DFT results

At the r2SCAN meta-GGA level, the (101) surface of CaFe2P2 [I4/mmm] (7.1 Å film) (remark: doubtful) shows a density of states within about 0.2 eV of the Fermi level of 0.991 states/eV per atom.
According to PBE+D4, the (110) surface of rock-salt lutetium monoselenide (4.0 Å thick) has a density of states within about 0.2 eV of the Fermi level of 1.023 states/eV per atom.
At the DFT (PBE) level, the (110) surface of orthorhombic Ti3Co2NiSi3 [No. 38] (5.2 Å thick) shows a density of states within about 0.2 eV of the Fermi level of 0.947 states/eV per atom.
According to RPBE, rhombohedral AuAgAl [No. 160] has a density of states within about 0.2 eV of the Fermi level of 0.252 states/eV per atom and a mean Fermi velocity of 10.76 10⁵ m/s.
At the DFT (PBEsol) level, the (0001) surface of rhombohedral ordered W0.8Mo0.2 [No. 166] (18.2 Å thick) shows a density of states within about 0.2 eV of the Fermi level of 0.478 states/eV per atom.
According to SCAN, the (010) surface of monoclinic Co2Ag2Al3 [No. 8] (4.3 Å thick) has a density of states within about 0.2 eV of the Fermi level of 1.312 states/eV per atom.
According to DFT (PBE), a (001) film of Ru (about 10 Å thick, with Cu for the outermost Ru) has a density of states within about 0.2 eV of the Fermi level of 1.367 states/eV per atom.
According to DFT (PBEsol), the (010) surface of VMoGe4 [P21/m] (5.2 Å film) has a density of states within about 0.2 eV of the Fermi level of 0.938 states/eV per atom.